Computed values

Hf₆Al₂N (Fm3̄m), (111) slab, d_slab = 15.0 Å | PBEsol | DOS within ~0.2 eV of E_F: 0.937 states/eV per atom